Crystal, Symmetry, Case, measured, Method, Remark, Net moment [μB per atom]
tetragonal Al2 Cu3 Ti1, P4/mmm, -, -, MS1, -, 0.14
orthorhombic ordered Cs₀.₅Rb₁.₅CoO₂, Amm2, -, -, r2SCAN+rVV10, -, 0.60
MnNi7, Fm-3m, -, -, WC, -, 0.96
hexagonal Al3 Hf2 Mn1 Ti1, P6mm, -2% uniaxial strain along [11-20], -, PBEsol+SOC, -, 0.24
ZrRuNiMg, F-43m, on the lattice of ZrRuNiIn, -, WC, -, 0.00
orthorhombic Al3 Co4 Ni2 Pt2 Si1, Fmm2, -, -, DFT-r2SCAN, doubtful: the cell isn't fully relaxed, 0.29
Mn3Pt2, P4/mmm, -2% uniaxial strain along [100], -, DFT-r2SCAN, not the ground state, 2.57
MnNi2Ga, Fm-3m, -, saturation moment per atom 1.04 μB, r2SCAN+SOC, -, 1.17